DFT results

| Crystal | Symmetry | System | Method | Remark | Result |
|---|---|---|---|---|---|
| the reaction RhO(cod)* → RhO* + cod* on Rh(100) | - | cod: 1,5-cyclooctadiene | RPBE//rev-vdW-DF2 | this method puts whole depositions too far uphill | energy change of the surface reaction, each species adsorbed on its own 1.01 eV |
| amorphous 1:4:1 indium-gallium-zinc oxide | - | O atom (bonded to 1 In and 3 Ga; 3.68 Å from the defect) at interstitial H (charge +1; as a hydroxyl; nearest metals Ga at 2.4 Å, In at 2.8 Å, Ga at 2.8 Å, Ga at 3.0 Å and In at 3.1 Å) | DFT-r2SCAN | not checked against measurements; a learned potential made the glass; without the cell's charged background, about 0.2 eV higher per unit of positive charge; with the core hole its sign may differ | O 1s XPS binding energy shift (initial-state approximation) referenced to the mean of all O sites in the defect-free film 0.11 eV; change in the atom's initial-state O 1s binding energy on introducing the defect 0.14 eV |
| NNb₂ | P3̄1m | Os solute, rich limits set by the pure elements or spontaneous vacancies, ignoring other compounds | PBEsol on r2SCAN geometries | not checked against measurements | Q_int (equilibrium, Nb-rich, from the most stable site) 4.90 eV; Q_int (equilibrium, N-rich, from the most stable site) 6.50 eV |
| SiBr₃N(CH₃)₂ on a tetragonal MoSi₂(110) surface terminated by both Mo and Si atoms | - | - | rev-vdW-DF2 | an adsorbate has partly split | zero-point energy change on adsorption (ΔZPE) -0.01 eV; q_ads (Bader) -0.77 e; adsorbate-induced work function change, one adsorbate per 1.25 nm² -0.21 eV; highest unscaled harmonic adsorbate frequency ω_max 3045 cm^-1 |